1. Ge2 In1 S5 Sb1, 2D sheet: PBE (remark: doubtful) IP 5.53 eV
2. Sb2STe2, sheet, +1.2% biaxial strain in its plane: PBE0@PBE IP 6.00 eV
3. Bi3Sb3Se2STe6, sheet: PBE (remark: doubtful) IP 5.87 eV
4. MnBiSbS4, sheet: LAK (remark: doubtful) IP 5.49 eV
5. GaTe, sheet, +3% uniaxial strain in its plane, at right angles to a shortest lattice vector: HSE06@PBE IP 5.61 eV
6. GeSb2Se2Te2, sheet: LDA (remark: doubtful) IP 5.23 eV
7. WS₂ (tungsten disulfide), 2D sheet: r2SCAN IP 5.91 eV
8. ordered In₀.₅Ga₀.₅Te, 2D sheet: PBE+D3 (remark: doubtful) IP 5.35 eV
9. Ge2SSe, sheet, -1% biaxial strain in its plane: PBE (remark: doubtful) IP 4.20 eV
10. AlCl₃ (aluminum chloride), 2D sheet: r2SCAN IP 8.31 eV
11. Bi2 Mn1 S4, 2D sheet: WC IP 5.46 eV
12. Cd1 Se2 Sn1, 2D sheet, uniaxially strained by +1.5% along a shortest lattice vector: HSE06@PBE (remark: doubtful) IP 5.86 eV
13. S1 Se1 Sn1, 2D sheet, in the TiSSe lattice: PBEsol (remark: doubtful) IP 5.00 eV
14. Ge4 S1 Se1 Te2, 2D sheet: PBE IP 4.41 eV
15. Bi1 Ge1 Sb1 Te4, 2D sheet, both in-plane lattice constants changed by +2%: WC (remark: doubtful) IP 4.80 eV
16. Se1 Te1 W1, 2D sheet, both in-plane lattice constants changed by +3%: PBE (remark: doubtful) IP 4.58 eV
17. W2Se3Te, sheet: HSE06 (remark: doubtful) IP 5.12 eV
18. ordered W₀.₅Mo₀.₅Se₂, 2D sheet, in the WMoS₄ lattice: HSE06@PBE IP 5.21 eV
19. Zr2Se3S, sheet, +1.5% biaxial strain in its plane: PBE IP 5.79 eV
20. ordered PbS₀.₅Se₀.₅, 2D sheet: PBEsol (remark: doubtful) IP 4.30 eV
21. P1 Pb1, 2D sheet: PBEsol+D3(BJ) IP 5.30 eV
22. ordered GaSe₀.₅S₀.₅, 2D sheet: LDA IP 5.64 eV
23. WMoTe4, sheet: r2SCAN IP 4.93 eV
24. InScS3, sheet: r2SCAN+SOC (remark: doubtful) IP 7.08 eV
25. GaS (gallium(II) sulfide), 2D sheet: PBEsol IP 5.99 eV
26. TaRhS4, sheet: r2SCAN+SOC IP 6.17 eV
27. S4 Sn1 Ti1, 2D sheet, both in-plane lattice constants changed by +2%: PBE IP 6.58 eV
28. S1 Se1 Zr1, 2D sheet: PBEsol (remark: doubtful) IP 5.80 eV
29. ordered Sn₀.₅Ge₀.₅Se, 2D sheet, both in-plane lattice constants changed by +1.2%: LDA IP 4.93 eV
30. Bi2InSbTe6, sheet, +0.5% biaxial strain in its plane: PBEsol (remark: doubtful) IP 5.22 eV
31. Bi2Sb2SeS3Te2, sheet: PBEsol (remark: doubtful) IP 5.66 eV
32. HfSO4, sheet: HSE06@PBE (remark: doubtful: the step to a band edge, which was taken from another method's bands, may not hold here) IP 4.93 eV